r2SCAN run on cubic Hf1 In1 Rh2 [Fm-3m, #225] finished: ε2^inter(0.5 eV) = 4.1, ε2^inter(0.75 eV) = 7.6, ε2^inter(1 eV) = 13, ε2^inter(1.25 eV) = 23, ε2^inter(1.5 eV) = 19, ε2^inter(2 eV) = 14
r2SCAN run on VFe9Al2 [P4/mmm] finished: ε2^inter(0.5 eV) = 65, ε2^inter(0.75 eV) = 61, ε2^inter(1 eV) = 49, ε2^inter(1.25 eV) = 48, ε2^inter(1.5 eV) = 38, ε2^inter(2 eV) = 28
r2SCAN run on hexagonal Mg14 Zn1 Zr1 [P-6m2, #187] finished: ε2^inter(3 eV) = 7.6, ε2^inter(5 eV) = 1.2
r2SCAN run on CrRhPt [I4mm] finished: ε2^inter(0.5 eV) = 114, ε2^inter(0.75 eV) = 88, ε2^inter(1 eV) = 73, ε2^inter(1.25 eV) = 60, ε2^inter(1.5 eV) = 50, ε2^inter(2 eV) = 33
r2SCAN run on orthorhombic Au1 Co2 Th2 [Cmmm, #65] finished: ε2^inter(3 eV) = 16, ε2^inter(5 eV) = 10
r²SCAN+rVV10 run on triclinic As1 Hg1 P1 [P-1, #2] finished: ε2^inter(3 eV) = 19, ε2^inter(5 eV) = 8.9
r²SCAN+rVV10 run on tetragonal Ir1 La4 S3 [I4/mmm, #139] finished: ε2^inter(0.5 eV) = 32, ε2^inter(0.75 eV) = 7.8, ε2^inter(1 eV) = 5.0, ε2^inter(1.25 eV) = 4.6, ε2^inter(1.5 eV) = 5.9, ε2^inter(2 eV) = 6.8
r2SCAN run on orthorhombic Ga2 Sc3 Zn3 [Cmcm, #63] finished: ε2^inter(3 eV) = 10, ε2^inter(5 eV) = 10
r2SCAN run on tetragonal Li2 O1 Sb1 Sc1 [P4/mmm, #123] finished: ε2^inter(0.5 eV) = 11, ε2^inter(0.75 eV) = 8.0, ε2^inter(1 eV) = 7.1, ε2^inter(1.25 eV) = 6.6, ε2^inter(1.5 eV) = 6.6, ε2^inter(2 eV) = 7.5
r²SCAN+rVV10 run on orthorhombic Be1 Te1 Zr1 [Cmmm, #65] finished: ε2^inter(3 eV) = 9.6, ε2^inter(5 eV) = 10
r2SCAN run on rhombohedral N2 V3 [R-3c, #167] finished: ε2^inter(0.5 eV) = 51, ε2^inter(0.75 eV) = 61, ε2^inter(1 eV) = 52, ε2^inter(1.25 eV) = 37, ε2^inter(1.5 eV) = 29, ε2^inter(2 eV) = 25
r²SCAN+rVV10 run on monoclinic As2 La6 Se3 Sn1 [C2/m, #12] finished: ε2^inter(0.5 eV) = 6.5, ε2^inter(0.75 eV) = 3.4, ε2^inter(1 eV) = 3.6, ε2^inter(1.25 eV) = 5.4, ε2^inter(1.5 eV) = 6.2, ε2^inter(2 eV) = 4.8
r2SCAN run on monoclinic O1 P1 Sb1 Sc3 [P2₁/m, #11] finished: ε2^inter(3 eV) = 11, ε2^inter(5 eV) = 7.2
r2SCAN run on orthorhombic Ga1 Ir2 Y2 [Immm, #71] finished: ε2^inter(3 eV) = 16, ε2^inter(5 eV) = 6.8
r2SCAN run on orthorhombic Fe5 Pt1 [Cmmm, #65] finished: ε2^inter(0.5 eV) = 55, ε2^inter(0.75 eV) = 37, ε2^inter(1 eV) = 27, ε2^inter(1.25 eV) = 25, ε2^inter(1.5 eV) = 23, ε2^inter(2 eV) = 19
r²SCAN+rVV10 run on monoclinic Ir1 Ta2 Te6 [C2/m, #12] finished: ε2^inter(0.5 eV) = 53, ε2^inter(0.75 eV) = 31, ε2^inter(1 eV) = 20, ε2^inter(1.25 eV) = 14, ε2^inter(1.5 eV) = 11, ε2^inter(2 eV) = 6.9
r2SCAN run on Y4NiPd [C2/c] finished: ε2^inter(0.5 eV) = 79, ε2^inter(0.75 eV) = 48, ε2^inter(1 eV) = 35, ε2^inter(1.25 eV) = 23, ε2^inter(1.5 eV) = 17, ε2^inter(2 eV) = 13
r2SCAN run on tetragonal Ga1 Zr1 [I4₁/amd, #141] finished: ε2^inter(0.5 eV) = 46, ε2^inter(0.75 eV) = 28, ε2^inter(1 eV) = 31, ε2^inter(1.25 eV) = 27, ε2^inter(1.5 eV) = 21, ε2^inter(2 eV) = 13
r2SCAN run on V4CP2N [P-3m1] finished: ε2^inter(0.5 eV) = 81, ε2^inter(0.75 eV) = 57, ε2^inter(1 eV) = 39, ε2^inter(1.25 eV) = 28, ε2^inter(1.5 eV) = 24, ε2^inter(2 eV) = 22
r2SCAN run on hexagonal Al3 Ni1 Pd2 Sc3 [P-62m, #189] finished: ε2^inter(3 eV) = 12, ε2^inter(5 eV) = 7.4
r2SCAN run on orthorhombic Al2 Rh1 Y1 [Cmcm, #63] finished: ε2^inter(0.5 eV) = 51, ε2^inter(0.75 eV) = 41, ε2^inter(1 eV) = 25, ε2^inter(1.25 eV) = 22, ε2^inter(1.5 eV) = 20, ε2^inter(2 eV) = 16
r2SCAN run on orthorhombic P2 Re4 Th1 [Cmmm, #65] finished: ε2^inter(3 eV) = 34, ε2^inter(5 eV) = 15
r2SCAN run on hexagonal Bi2 Mg6 Ni1 [P-62m, #189] finished: ε2^inter(3 eV) = 19, ε2^inter(5 eV) = 4.3
r2SCAN run on CaZrPt2 [P4/mmm] finished: ε2^inter(0.5 eV) = 36, ε2^inter(0.75 eV) = 38, ε2^inter(1 eV) = 39, ε2^inter(1.25 eV) = 21, ε2^inter(1.5 eV) = 15, ε2^inter(2 eV) = 11
r2SCAN run on orthorhombic Ca1 Ga2 [Imma, #74] finished: ε2^inter(0.5 eV) = 24, ε2^inter(0.75 eV) = 27, ε2^inter(1 eV) = 31, ε2^inter(1.25 eV) = 26, ε2^inter(1.5 eV) = 27, ε2^inter(2 eV) = 27
r2SCAN run on ScPd2Sb [Pmmn] finished: ε2^inter(0.5 eV) = 30, ε2^inter(0.75 eV) = 26, ε2^inter(1 eV) = 25, ε2^inter(1.25 eV) = 26, ε2^inter(1.5 eV) = 28, ε2^inter(2 eV) = 20
r2SCAN run on rhombohedral Co1 Fe4 [R-3m, #166] finished: ε2^inter(3 eV) = 16, ε2^inter(5 eV) = 5.8
r2SCAN run on orthorhombic Ge1 Ni8 Si2 [Immm, #71] finished: ε2^inter(3 eV) = 8.4, ε2^inter(5 eV) = 7.6
r2SCAN run on TaNb4Au [P2/m] finished: ε2^inter(0.5 eV) = 100, ε2^inter(0.75 eV) = 82, ε2^inter(1 eV) = 59, ε2^inter(1.25 eV) = 46, ε2^inter(1.5 eV) = 35, ε2^inter(2 eV) = 26
r2SCAN run on tetragonal N4 Sc1 Zr4 [I4/m, #87] finished: ε2^inter(3 eV) = 6.2, ε2^inter(5 eV) = 5.0
r2SCAN run on YPd4Si [Cmmm] finished: ε2^inter(0.5 eV) = 84, ε2^inter(0.75 eV) = 59, ε2^inter(1 eV) = 40, ε2^inter(1.25 eV) = 31, ε2^inter(1.5 eV) = 24, ε2^inter(2 eV) = 14
r2SCAN run on tetragonal Ir1 P2 Ru1 Sr1 [I-4m2, #119] finished: ε2^inter(3 eV) = 11, ε2^inter(5 eV) = 6.5